When the decomposition of HCOOH* to COOH* + H* over Rh(111) in the presence of coadsorbed cyclopentadienyl (Cp) at 1.9 nm⁻² (supercell area of 1.57 nm²) is calculated with harmonic transition-state theory on optB88-vdW//rev-vdW-DF2 (remark: the same calculation in rev-vdW-DF2 missed its lab check on clean surfaces' barriers; an adsorbed state may be short-lived), the log10 of the forward rate constant in s⁻¹ (200 °C) is 8.2, the log10 of the forward rate constant in s⁻¹ (300 °C) is 9.0 and the log10 of the forward rate constant in s⁻¹ (400 °C) is 9.5.